Si-I, B_Si–Mn_i pair, charge 0, spin 2, about Cs symmetry, nucleus: B with 4 Si at 2.08 to 2.15 Å and 1 Mn at 2.25 Å, part of the defect, 2.25 Å from the atom with the most spin | r2SCAN on HSE06 geometries (remark: in a test radical the isotropic part was over 25% off the all-electron value) | a_iso(¹¹B): -3.52 MHz | b(¹¹B) (A∥ = a + 2b): 0.72 MHz
hydroxylated (-111) surface of monoclinic ZrO2, with 4.5 bridging OH groups per nm², bis(ethylcyclopentadienyl)ruthenium adsorbed on a full inhibitor layer of acetylacetone (enol) (bound by Hacac + OH* → C5H7O2* + H2O; 3.0 per nm²), less one molecule per cell,, lateral cell area 1.33 nm², under 10 Pa of gas | transition-state theory on ωB97M-V//r2SCAN+rVV10 (remark: not checked against measurements; the reference layer relaxed to a lower form; with estimated vibrations) | log₁₀ of the equilibrium fractional surface coverage of the undissociated molecule at 250 °C, reactions excluded: -5.1
YRu3B2 in P6/mmm, r2SCAN structure | r2SCAN+SOC | ⟨v_F⟩: 4.38 ×10⁵ m/s
OH-covered wurtzite CoO(0001) (5.7 bridging OH/nm²) as a model for the native oxide on Co, reaction HfCl4 → HfCl3* + Cl* at a full inhibitor layer of aniline (bound by aniline + OH* → C6H6N* + H2O; 3.6 per nm²), simulation cell cross-section 1.40 nm² | rev-vdW-DF2//r2SCAN+rVV10 (remark: not checked against measurements; other bonds change too; this method nearly closes the oxide's gap) | ΔE_r for forming the adsorbed products from the non-interacting reactants: -2.69 eV
neutral Rb atom interacting with a second neutral Rb atom in vacuum, lowest electronic state found, relative to the separated-atom limit | scalar-relativistic Hartree-Fock (remark: not checked against measurements) | interaction energy ΔE_int at 0.3 Å: 8720.6 eV | interaction energy ΔE_int at 0.35 Å: 5889.4 eV | interaction energy ΔE_int at 0.4 Å: 4083.2 eV | interaction energy ΔE_int at 0.45 Å: 2955.9 eV | interaction energy ΔE_int at 0.5 Å: 2212.2 eV | interaction energy ΔE_int at 0.6 Å: 1190.3 eV
gaseous TaI2, name: tantalum diiodide | ωB97M-V//ωB97X-D3(BJ) (remark: not checked against measurements; a ground state's spin is unsure) | vertical IP: 7.62 eV | adiabatic ionisation energy: 7.39 eV | EA (adiabatic): 2.05 eV
gas-phase association complex of HfI4 and Si(OCH3)(OSiH3)3 preceding formation of Hf(OSi(OSiH3)3)I3 with loss of CH3I, singlet; second reactant: a molecular model of a methoxy group; surface modeled: silica | r2SCAN-D4//ωB97X-D3(BJ) (remark: not checked against measurements) | H_rel (298 K, separated reactants as zero): -71.1 kJ/mol
OH-terminated amorphous InGaZnO4 (6.9 OH/nm²), reaction O-SnMe(NMe2)2* + H2O → O-SnMe(NMe2)(OH)* + HNMe2 (co-reactant's ligand exchange; following O-H* + SnMe(NMe2)3 → O-SnMe(NMe2)2* + HNMe2; the grafted Sn is bonded to two O of the surface), periodic surface cell, 1.16 nm² | rev-vdW-DF2//r2SCAN+rVV10 (remark: r2SCAN+rVV10 missed its lab check on barriers; a higher saddle may lie on the way; one patch of a glass that a learned potential made) | activation barrier from the adsorbed state: 0.56 eV | transition-state energy relative to the separated reactants: -0.31 eV | reverse activation energy from the adsorbed products: 0.50 eV | max(E_j − E_i) over all states i and later states j of the reaction path, including the desorbed state: 0.56 eV
bare Ir(111) slab, reacted Mo(CO)6 (split into C4MoO4 (on Ir) and 2 × CO (on Ir)), at a coverage of 0.98/nm² | r2SCAN on r2SCAN+rVV10 geometries (remark: other products may be lower) | work function (WF) of the surface with the adsorbed species: 5.85 eV
gas-phase ion-pair formation e⁻ + TaMeCl2 → TaCl2⁺ + CH3⁻ + e⁻ | r2SCAN-D4//ωB97X-D3(BJ) (remark: not checked against measurements; a ground state's spin is unsure) | thermochemical threshold at 0 K: 10.75 eV
reaction LaHCl2(g) + e⁻ → LaHCl⁺(g) + Cl(g) + 2e⁻ | r2SCAN-D4//ωB97X-D3(BJ) (remark: not checked against measurements) | thermochemical threshold at 0 K: 11.10 eV
gaseous Nb(NtBu)Br2⁻, triplet, anion of: dibromo(tert-butylimido)niobium | ωB97X-D3(BJ) | distance between the niobium and nitrogen atoms: 1.767 Å | Nb(center)–Br(ligand) distance: 2.573 Å | Br–Nb–Br interatomic angle: 123 degrees | Br–Nb–N valence angle: 119 degrees